| compound | case | functional | highest occupied state of the slab's upper half relative to the vacuum level [eV] | CBM of the slab's upper half vs. vacuum [eV] |
|---|---|---|---|---|
| a rearranged form of bare monoclinic HfO2(001), after adsorbing 2.8 HBr per nm² | 1.05 nm² cell | r2SCAN+rVV10 | -7.42 | -3.34 |